Benchmark for Ni2Ga (P63/mmc)

Lattice constant c. Calculations give 5.035 Å with DFT (PBE) and 4.952 Å with DFT (PBEsol). In the lab it is 4.97 Å (B8).

Lattice constant a. Calculations give 4.051 Å with DFT (PBE) and 3.992 Å with DFT (PBEsol). Measurements give 3.99 Å (B8).